Simulation summary

Al3GaN4 [C2/m]; r2SCAN; softest optical mode frequency at q = 0 (negative if unstable) 199.9 cm-1; κl,avg (300 K) 26.32 W/m·K; average κL at 300 K (isotopically pure) 26.51 W/m·K
Mg3HgS2Se2 [R3m], on the lattice of Cd3HgS2Se2; SevenNet-0 (machine-learned potential); softest optical mode frequency at q = 0 (negative if unstable) 32.83 cm-1
CH3Cl [Cmc21], at 3 GPa; rVV10; softest optical mode frequency at q = 0 (negative if unstable) 110.6 cm-1
Ni5Mo [Cmmm], at 2 GPa; EAM (force field); softest optical mode frequency at q = 0 (negative if unstable) 169.0 cm-1
TaPt2 [Immm]; LDA; softest optical mode frequency at q = 0 (negative if unstable) 110.7 cm-1
ZrHfS2Te2 [Cm]; r2SCAN+D3(BJ); softest optical mode frequency at q = 0 (negative if unstable) 63.10 cm-1
Al3GaO4 [P1], -1.2% uniaxial strain along [001]; PBEsol; softest optical mode frequency at q = 0 (negative if unstable) 133.7 cm-1; average electronic part of the relative permittivity 4.261; mean long-wavelength refractive index 2.064
D023 InPd3, -2% biaxial strain in the (100) plane; HSE06; softest optical mode frequency at q = 0 (negative if unstable) 99.48 cm-1
linzhiite (iron disilicide), -2.4% biaxial strain in the (001) plane; PET-OMat-S (machine-learned potential); softest optical mode frequency at q = 0 (negative if unstable) 226.1 cm-1
ThLaN2I [P21/m], at 2 GPa; HISS+SOC; softest optical mode frequency at q = 0 (negative if unstable) 41.21 cm-1
InYTe2 [R3m], on the lattice of InBiTe2; MACE-MPA-0 (machine-learned potential); softest optical mode frequency at q = 0 (negative if unstable) 44.49 cm-1
C49-titanium disilicide, +1.5% uniaxial strain along [001]; PBEsol; softest optical mode frequency at q = 0 (negative if unstable) 198.4 cm-1
CsTiO6I [P312]; r2SCAN; softest optical mode frequency at q = 0 (negative if unstable) 55.53 cm-1; average electronic part of the relative permittivity 3.311; mean long-wavelength refractive index 1.819; optical anisotropy Δn (ne − no) -0.337
TiCsKRbOF5 [Imm2]; PBEsol; softest optical mode frequency at q = 0 (negative if unstable) -64.01 cm-1; average electronic part of the relative permittivity 2.259; mean long-wavelength refractive index 1.503
Zn6CuHf [P4/mmm]; HSE06; softest optical mode frequency at q = 0 (negative if unstable) 54.43 cm-1
LiCsGeF6 [P312], -1.5% biaxial strain in the (0001) plane; r2SCAN; softest optical mode frequency at q = 0 (negative if unstable) 51.17 cm-1
Au8Al [I4/mmm]; r2SCAN; softest optical mode frequency at q = 0 (negative if unstable) 40.71 cm-1
NaIn3P2Se2 [P-4m2]; PBEsol+D3(BJ); softest optical mode frequency at q = 0 (negative if unstable) 28.51 cm-1
palmierite-type Nb2Ba3O8, -1.6% biaxial strain in the (0001) plane; r2SCAN; softest optical mode frequency at q = 0 (negative if unstable) -37.65 cm-1; average electronic part of the relative permittivity 3.607; mean long-wavelength refractive index 1.899; optical anisotropy Δn (ne − no) 0.029
KAsS2 [P-3m1]; LDA; softest optical mode frequency at q = 0 (negative if unstable) 62.53 cm-1
RbCs2AsF6 [Fm-3m], -0.8% uniaxial strain along [110]; r2SCAN; softest optical mode frequency at q = 0 (negative if unstable) -75.98 cm-1
FeCo4Al3 [P4/mmm]; MACE-MPA-0 (machine-learned potential); softest optical mode frequency at q = 0 (negative if unstable) 118.3 cm-1
AuRbH2I4 [I222], on the lattice of RbAgH2I4; HISS; softest optical mode frequency at q = 0 (negative if unstable) -465.6 cm-1
InGa2Al3As6 [Pmm2]; PBEsol; softest optical mode frequency at q = 0 (negative if unstable) 49.69 cm-1; κl,avg (300 K) 17.84 W/m·K; average κL at 300 K (isotopically pure) 17.93 W/m·K
VCuO3 [Cmcm]; PET-OMat-S (machine-learned potential); softest optical mode frequency at q = 0 (negative if unstable) -488.3 cm-1
ZrBa6O8 [Fm-3m]; PBEsol; softest optical mode frequency at q = 0 (negative if unstable) 23.88 cm-1; κl,avg (300 K) 1.703 W/m·K; average κL at 300 K (isotopically pure) 1.704 W/m·K
AuCdGaTe3 [Cm]; MACE-MPA-0 (machine-learned potential); softest optical mode frequency at q = 0 (negative if unstable) 26.60 cm-1
BaAs2InS4 [I222]; PBEsol; softest optical mode frequency at q = 0 (negative if unstable) -100.5 cm-1
HgNa2SiS4 [I-42m]; HSE06; softest optical mode frequency at q = 0 (negative if unstable) 50.10 cm-1
AlFe4VSi2 [R-3m], -2.25% biaxial strain in the (10-10) plane, other dimensions held; r2SCAN; softest optical mode frequency at q = 0 (negative if unstable) 221.8 cm-1
In3Ga2As2Bi3 [R3m], on the lattice of In3Ga2As2Sb3; PBEsol; softest optical mode frequency at q = 0 (negative if unstable) 15.25 cm-1
MnNa3H6 [R-3]; CHGNet 0.3.0 (machine-learned potential); softest optical mode frequency at q = 0 (negative if unstable) -172.3 cm-1